Within LDA, polar orthorhombic (Pca21) ZrO2 with La on 6.25% of the cation sites and H on 3.12% of the anion sites (stress-free, one quasi-random Zr30La2O62H2 cell, single domain, axis 1 the long one and 3 along the polarization as counted from fluorite) (remark: not checked against measurements) is found to have an elastic stiffness C$_{44}$ of 84 GPa, an elastic stiffness C$_{55}$ of 85 GPa and an elastic stiffness C$_{66}$ of 116 GPa.
Ce-substituted Pca2₁ HfO$_{2}$, 6.25% of cation sites (ε$_{biax}$ = +3%, (111) film, one Hf$_{30}$Ce$_{2}$O$_{64}$ SQS, monodomain, axes: 1 long, 3 along P (P = 0 in fluorite)) was studied in r2SCAN (remark: not checked against measurements), where its elastic stiffness C$_{44}$ equals 78 GPa, its elastic stiffness C$_{55}$ equals 14 GPa and its elastic stiffness C$_{66}$ equals 86 GPa.
Within LDA, polar orthorhombic (Pca21) ZrO2 with Ti on 6.25% of the cation sites ((001) film at 0% biaxial strain, one quasi-random Zr30Ti2O64 cell, single domain, axis 1 the long one and 3 along the polarization as counted from fluorite) (remark: not checked against measurements) is found to have an elastic stiffness C$_{44}$ of 84 GPa, an elastic stiffness C$_{55}$ of 88 GPa and an elastic stiffness C$_{66}$ of 128 GPa.
polar orthorhombic (Pca21) ZrO$_{2}$ with Y on 6.25% of the cation sites and F on 3.12% of the anion sites (fully relaxed, one Zr$_{30}$Y$_{2}$O$_{62}$F$_{2}$ special quasirandom structure (SQS), single-domain, x_1 along the long axis and x_3 along P, with P referenced to fluorite) was studied in PBEsol (remark: not checked against measurements), where its elastic stiffness C$_{44}$ equals 80 GPa, its elastic stiffness C$_{55}$ equals 80 GPa and its elastic stiffness C$_{66}$ equals 113 GPa.
Y-doped ferroelectric orthorhombic HfO$_{2}$ (Pca2_1, 12.5% of cation sites) with charge-compensating vacancies on 3.12% of the O sites and the dopants successively filling adjacent cation planes perpendicular to the a axis (fully relaxed (zero stress), Hf$_{28}$Y$_{4}$O$_{62}$ supercell, single ferroelectric domain, Voigt axes 1 ∥ long lattice vector and 3 ∥ P counted from fluorite) was studied in r²SCAN+rVV10 (remark: not checked against measurements), where its elastic stiffness C$_{44}$ equals 77 GPa, its elastic stiffness C$_{55}$ equals 74 GPa and its elastic stiffness C$_{66}$ equals 102 GPa.
Mg-doped polar orthorhombic Hf$_{0.5}$Zr$_{0.5}$O$_{2}$ (Pca2₁) with Mg on 6.25% of cation sites and charge-compensating vacancies on 3.12% of O sites (fully relaxed, one Hf$_{15}$Zr$_{15}$Mg$_{2}$O$_{62}$ special quasirandom structure (SQS), single-domain, x_1 along the long axis and x_3 along P, with P referenced to fluorite) was studied in LDA (remark: not checked against measurements), where its elastic stiffness C$_{44}$ equals 73 GPa, its elastic stiffness C$_{55}$ equals 80 GPa and its elastic stiffness C$_{66}$ equals 105 GPa.
polar orthorhombic (Pca21) ZrO$_{2}$ with Nb on 12.5% of the cation sites and N on 6.25% of the anion sites (fully relaxed, one Zr$_{28}$Nb$_{4}$O$_{60}$N$_{4}$ special quasirandom structure (SQS), single-domain, x_1 along the long axis and x_3 along P, with P referenced to fluorite) was studied in r2SCAN (remark: not checked against measurements), where its elastic stiffness C$_{44}$ equals 84 GPa, its elastic stiffness C$_{55}$ equals 81 GPa and its elastic stiffness C$_{66}$ equals 117 GPa.
Within HSE06, polar orthorhombic (Pca21) ZrO2 with Ca on 6.25% of the cation sites and compensating vacancies on 3.12% of the O sites (stress-free, one quasi-random Zr30Ca2O62 cell, single domain, axis 1 the long one and 3 along the polarization as counted from fluorite) (remark: not checked against measurements; the polar phase is strongly distorted) is found to have an elastic stiffness C$_{44}$ of 72 GPa, an elastic stiffness C$_{55}$ of 57 GPa and an elastic stiffness C$_{66}$ of 81 GPa.
Within LDA, polar orthorhombic (Pca21) ZrO2 with Sc on 6.25% of the cation sites and V on 6.25% of the cation sites (stress-free, one quasi-random Zr28Sc2V2O64 cell, single domain, axis 1 the long one and 3 along the polarization as counted from fluorite) (remark: not checked against measurements) is found to have an elastic stiffness C$_{44}$ of 72 GPa, an elastic stiffness C$_{55}$ of 62 GPa and an elastic stiffness C$_{66}$ of 94 GPa.
Y-doped polar orthorhombic Hf$_{0.5}$Zr$_{0.5}$O$_{2}$ (Pca2₁) with Y on 6.25% of cation sites and charge-compensating vacancies on 1.56% of O sites (ε$_{biax}$ = +3%, (001) film, one Hf$_{15}$Zr$_{15}$Y$_{2}$O$_{63}$ SQS, monodomain, axes: 1 long, 3 along P (P = 0 in fluorite)) was studied in r²SCAN+rVV10 (remark: not checked against measurements), where its elastic stiffness C$_{44}$ equals 77 GPa, its elastic stiffness C$_{55}$ equals 45 GPa and its elastic stiffness C$_{66}$ equals 82 GPa.
Ge-substituted Pca2₁ ZrO$_{2}$, 9.38% of cation sites (fully relaxed, one Zr$_{29}$Ge$_{3}$O$_{64}$ special quasirandom structure (SQS), single-domain, x_1 along the long axis and x_3 along P, with P referenced to fluorite) was studied in HSE06 (remark: not checked against measurements; the polar phase is strongly distorted), where its elastic stiffness C$_{44}$ equals 69 GPa, its elastic stiffness C$_{55}$ equals 18 GPa and its elastic stiffness C$_{66}$ equals 79 GPa.
polar orthorhombic (Pca21) HfO$_{2}$ with Nb on 12.5% of the cation sites and N on 6.25% of the anion sites (fully relaxed, one Hf$_{28}$Nb$_{4}$O$_{60}$N$_{4}$ special quasirandom structure (SQS), single-domain, x_1 along the long axis and x_3 along P, with P referenced to fluorite) was studied in HSE06 (remark: not checked against measurements), where its elastic stiffness C$_{44}$ equals 96 GPa, its elastic stiffness C$_{55}$ equals 88 GPa and its elastic stiffness C$_{66}$ equals 132 GPa.
Within r2SCAN, Al-doped polar orthorhombic ZrO$_{2}$ (Pca2₁) with Al on 18.8% of cation sites and charge-compensating vacancies on 4.69% of O sites (fully relaxed, one Zr$_{26}$Al$_{6}$O$_{61}$ special quasirandom structure (SQS), single-domain, x_1 along the long axis and x_3 along P, with P referenced to fluorite) (remark: not checked against measurements; the polar phase is strongly distorted) is found to have an elastic stiffness C$_{44}$ of 55 GPa, an elastic stiffness C$_{55}$ of 52 GPa and an elastic stiffness C$_{66}$ of 79 GPa.
Zn-doped polar orthorhombic ZrO$_{2}$ (Pca2₁) with Zn on 3.12% of cation sites and charge-compensating vacancies on 1.56% of O sites (ε$_{biax}$ = +2%, (111) film, one Zr$_{31}$ZnO$_{63}$ SQS, monodomain, axes: 1 long, 3 along P (P = 0 in fluorite)) was studied in r²SCAN+rVV10 (remark: not checked against measurements), where its elastic stiffness C$_{44}$ equals 71 GPa, its elastic stiffness C$_{55}$ equals 57 GPa and its elastic stiffness C$_{66}$ equals 91 GPa.
Within LDA, Ce-substituted Pca2₁ ZrO$_{2}$, 9.38% of cation sites (fully relaxed, one Zr$_{29}$Ce$_{3}$O$_{64}$ special quasirandom structure (SQS), single-domain, x_1 along the long axis and x_3 along P, with P referenced to fluorite) (remark: not checked against measurements) is found to have an elastic stiffness C$_{44}$ of 81 GPa, an elastic stiffness C$_{55}$ of 84 GPa and an elastic stiffness C$_{66}$ of 118 GPa.
polar orthorhombic (Pca21) HfO2 with Ti on 6.25% of the cation sites ((111) film at +3% biaxial strain, one quasi-random Hf30Ti2O64 cell, single domain, axis 1 the long one and 3 along the polarization as counted from fluorite) was studied in r²SCAN+rVV10 (remark: not checked against measurements; linear only in small strains), where its elastic stiffness C$_{44}$ equals 80 GPa, its elastic stiffness C$_{55}$ equals -43 GPa and its elastic stiffness C$_{66}$ equals 89 GPa.
Within r²SCAN+rVV10, polar orthorhombic (Pca21) HfO2 ((001) film at -3% biaxial strain, single domain, axis 1 the long one and 3 along the polarization as counted from fluorite) (remark: not checked against measurements) is found to have an elastic stiffness C$_{44}$ of 105 GPa, an elastic stiffness C$_{55}$ of 118 GPa and an elastic stiffness C$_{66}$ of 171 GPa.
Within r2SCAN, polar orthorhombic (Pca21) ZrO$_{2}$ with La on 12.5% of the cation sites and F on 6.25% of the anion sites (fully relaxed, one Zr$_{28}$La$_{4}$O$_{60}$F$_{4}$ special quasirandom structure (SQS), single-domain, x_1 along the long axis and x_3 along P, with P referenced to fluorite) (remark: not checked against measurements) is found to have an elastic stiffness C$_{44}$ of 76 GPa, an elastic stiffness C$_{55}$ of 67 GPa and an elastic stiffness C$_{66}$ of 91 GPa.
Fe-doped polar orthorhombic ZrO$_{2}$ (Pca2₁) with Fe on 18.8% of cation sites and charge-compensating vacancies on 4.69% of O sites (fully relaxed, one Zr$_{26}$Fe$_{6}$O$_{61}$ special quasirandom structure (SQS), single-domain, x_1 along the long axis and x_3 along P, with P referenced to fluorite) was studied in r²SCAN+rVV10 (remark: not checked against measurements), where its elastic stiffness C$_{44}$ equals 62 GPa, its elastic stiffness C$_{55}$ equals 41 GPa and its elastic stiffness C$_{66}$ equals 87 GPa.
Within HSE06, polar orthorhombic (Pca21) ZrO$_{2}$ with Lu on 12.5% of the cation sites and Ta on 12.5% of the cation sites (fully relaxed, one Zr$_{24}$Lu$_{4}$Ta$_{4}$O$_{64}$ special quasirandom structure (SQS), single-domain, x_1 along the long axis and x_3 along P, with P referenced to fluorite) (remark: not checked against measurements) is found to have an elastic stiffness C$_{44}$ of 86 GPa, an elastic stiffness C$_{55}$ of 76 GPa and an elastic stiffness C$_{66}$ of 117 GPa.
polar orthorhombic (Pca21) HfO2 with Gd on 12.5% of the cation sites and compensating vacancies on 3.12% of the O sites (stress-free, one quasi-random Hf28Gd4O62 cell, single domain, axis 1 the long one and 3 along the polarization as counted from fluorite) was studied in r²SCAN+rVV10 (remark: not checked against measurements), where its elastic stiffness C$_{44}$ equals 80 GPa, its elastic stiffness C$_{55}$ equals 59 GPa and its elastic stiffness C$_{66}$ equals 106 GPa.
polar orthorhombic (Pca21) ZrO$_{2}$ with La on 6.25% of the cation sites and Ta on 6.25% of the cation sites (ε$_{biax}$ = -2%, (001) film, one Zr$_{28}$La$_{2}$Ta$_{2}$O$_{64}$ SQS, monodomain, axes: 1 long, 3 along P (P = 0 in fluorite)) was studied in r2SCAN (remark: not checked against measurements), where its elastic stiffness C$_{44}$ equals 84 GPa, its elastic stiffness C$_{55}$ equals 87 GPa and its elastic stiffness C$_{66}$ equals 131 GPa.
Ca-doped polar orthorhombic Hf$_{0.5}$Zr$_{0.5}$O$_{2}$ (Pca2₁) with Ca on 6.25% of cation sites and charge-compensating vacancies on 3.12% of O sites (fully relaxed, one Hf$_{15}$Zr$_{15}$Ca$_{2}$O$_{62}$ special quasirandom structure (SQS), single-domain, x_1 along the long axis and x_3 along P, with P referenced to fluorite) was studied in LDA (remark: not checked against measurements), where its elastic stiffness C$_{44}$ equals 82 GPa, its elastic stiffness C$_{55}$ equals 79 GPa and its elastic stiffness C$_{66}$ equals 110 GPa.
Within HSE06, Dy-doped polar orthorhombic Hf$_{0.5}$Zr$_{0.5}$O$_{2}$ (Pca2₁) with Dy on 18.8% of cation sites and charge-compensating vacancies on 4.69% of O sites (fully relaxed, one Hf$_{13}$Zr$_{13}$Dy$_{6}$O$_{61}$ special quasirandom structure (SQS), single-domain, x_1 along the long axis and x_3 along P, with P referenced to fluorite) (remark: not checked against measurements; the polar phase is strongly distorted; a more distorted form of the stress-free polar phase is lower) is found to have an elastic stiffness C$_{44}$ of 59 GPa, an elastic stiffness C$_{55}$ of 64 GPa and an elastic stiffness C$_{66}$ of 78 GPa.
Within r2SCAN, Ge-doped polar orthorhombic (Pca2_1) Hf$_{0.5}$Zr$_{0.5}$O$_{2}$ with Ge on 3.12% of the cation sites and uncompensated vacancies on 3.12% of the O sites (fully relaxed, one Zr$_{16}$Hf$_{15}$GeO$_{62}$ special quasirandom structure (SQS), single-domain, x_1 along the long axis and x_3 along P, with P referenced to fluorite) (remark: not checked against measurements) is found to have an elastic stiffness C$_{44}$ of 85 GPa, an elastic stiffness C$_{55}$ of 81 GPa and an elastic stiffness C$_{66}$ of 113 GPa.
HfO$_{2}$ (polar orthorhombic, Pca2_1) co-doped with Al on 12.5% and Si on 6.25% of cation sites, with charge-compensating vacancies on 3.12% of the O sublattice (fully relaxed, one Hf$_{26}$Al$_{4}$Si$_{2}$O$_{62}$ special quasirandom structure (SQS), single-domain, x_1 along the long axis and x_3 along P, with P referenced to fluorite) was studied in r2SCAN (remark: not checked against measurements), where its elastic stiffness C$_{44}$ equals 72 GPa, its elastic stiffness C$_{55}$ equals 40 GPa and its elastic stiffness C$_{66}$ equals 82 GPa.
polar orthorhombic (Pca21) HfO$_{2}$ with La on 6.25% of the cation sites and Ta on 6.25% of the cation sites (ε$_{biax}$ = 0%, (001) film, one Hf$_{28}$La$_{2}$Ta$_{2}$O$_{64}$ SQS, monodomain, axes: 1 long, 3 along P (P = 0 in fluorite)) was studied in LDA (remark: not checked against measurements), where its elastic stiffness C$_{44}$ equals 91 GPa, its elastic stiffness C$_{55}$ equals 92 GPa and its elastic stiffness C$_{66}$ equals 132 GPa.
Yb-doped polar orthorhombic ZrO$_{2}$ (Pca2₁) with Yb on 18.8% of cation sites and charge-compensating vacancies on 4.69% of O sites (fully relaxed, one Zr$_{26}$Yb$_{6}$O$_{61}$ special quasirandom structure (SQS), single-domain, x_1 along the long axis and x_3 along P, with P referenced to fluorite) was studied in HSE06 (remark: not checked against measurements; the polar phase is strongly distorted), where its elastic stiffness C$_{44}$ equals 64 GPa, its elastic stiffness C$_{55}$ equals 59 GPa and its elastic stiffness C$_{66}$ equals 67 GPa.
Mg-doped polar orthorhombic HfO$_{2}$ (Pca2₁) with Mg on 6.25% of cation sites and charge-compensating vacancies on 3.12% of O sites (fully relaxed, one Hf$_{30}$Mg$_{2}$O$_{62}$ special quasirandom structure (SQS), single-domain, x_1 along the long axis and x_3 along P, with P referenced to fluorite) was studied in LDA (remark: not checked against measurements), where its elastic stiffness C$_{44}$ equals 79 GPa, its elastic stiffness C$_{55}$ equals 86 GPa and its elastic stiffness C$_{66}$ equals 113 GPa.
Ce-substituted Pca2₁ Hf$_{0.5}$Zr$_{0.5}$O$_{2}$, 12.5% of cation sites (fully relaxed, one Hf$_{14}$Zr$_{14}$Ce$_{4}$O$_{64}$ special quasirandom structure (SQS), single-domain, x_1 along the long axis and x_3 along P, with P referenced to fluorite) was studied in LDA (remark: not checked against measurements), where its elastic stiffness C$_{44}$ equals 84 GPa, its elastic stiffness C$_{55}$ equals 85 GPa and its elastic stiffness C$_{66}$ equals 120 GPa.
polar orthorhombic (Pca21) ZrO2 with Y on 3.12% of the cation sites and F on 1.56% of the anion sites (stress-free, one quasi-random Zr31YO63F cell, single domain, axis 1 the long one and 3 along the polarization as counted from fluorite) was studied in LDA (remark: not checked against measurements), where its elastic stiffness C$_{44}$ equals 86 GPa, its elastic stiffness C$_{55}$ equals 91 GPa and its elastic stiffness C$_{66}$ equals 127 GPa.
ZrO$_{2}$ (polar orthorhombic, Pca2_1) co-doped with La on 3.12% and Y on 3.12% of cation sites, with charge-compensating vacancies on 1.56% of the O sublattice (fully relaxed, one Zr$_{30}$LaYO$_{63}$ special quasirandom structure (SQS), single-domain, x_1 along the long axis and x_3 along P, with P referenced to fluorite) was studied in HSE06 (remark: not checked against measurements), where its elastic stiffness C$_{44}$ equals 84 GPa, its elastic stiffness C$_{55}$ equals 74 GPa and its elastic stiffness C$_{66}$ equals 108 GPa.